Simulation summary

stannite copper cadmium germanium selenide was studied in HSE06, where its calculated bandgap energy equals 0.88 eV. When Cu2CdGeSe4 (I-42m) is measured, the band gap is 1.2 eV (α, stannite type).
Within r²SCAN, Zr30PtSn18Si5 in R-3m is found to have a net magnetic moment μ of 0.00 μB per atom.
The (010) surface of Nb3B3C in Cmcm was studied in r²SCAN, where its adsorption energy of the undissociated H2O molecule with the r²SCAN meta-GGA equals -0.85 eV.
Mg1 Nb1 Pt2 in P4/mmm, no. 123 was studied in r²SCAN, where its shear modulus G equals 97 GPa and its E equals 246 GPa.